interfacial Nb in the Rh(111)/Si$_3$N$_4$(0001) coincidence interface (beta polymorph of Si$_3$N$_4$), solute replacing Rh, d = 0.9 Å from the interface plane, solute density 1/1.56 nm⁻², coincidence cell 25:3, twist 30°, ε(Si$_3$N$_4$) = 2%, 2% | r2SCAN (remark: not checked against measurements; an idealized interface, with no sites tried inside the Si3N4) | E$_{seg}$ relative to a substitutional site in bulk Rh (negative if bound) -0.54 eV
O migration toward the Al/Ru-terminated (110) face of RuAl from just beneath it, 10.5 O/nm² adlayer (8/cell), weakest-bound atom, 2.15–4.3 Å deep → subsurface ≤ 2.15 Å deep, most stable site of each range, rest on the surface | RPBE on rescaled rev-vdW-DF2 geometries (remark: not checked against measurements) | overall energy barrier without zero-point correction 0.87 eV
single F-for-O substitution in an amorphous InGaZnO$_4$ model obtained by cooling at 270 K ps⁻¹, oxygen site, nearest neighbors in the defect-free cell: Ga 1.84 Å, Zn 2.05 Å, In 2.14 Å, Zn 2.18 Å | DD-PBE0 (remark: a learned potential made the glass; not checked against measurements; one site in one model) | Fermi level, counted upwards from the conduction band minimum, at which the ion takes two electrons and parts into a neutral O vacancy and a distant ion (charge +1) -0.04 eV
GaSb:Cd (F-43m, N_Cd = 5.5×10²⁰ cm⁻³, 3.12% of Ga sites), ordered neutral dopants, lattice constants fixed at pristine r2SCAN+rVV10 values | r2SCAN (remark: the same calculation in HSE06 missed its lab check) | SOC-induced change in optical effective mass (undoped host, rigid bands, same hole concentration) 27 %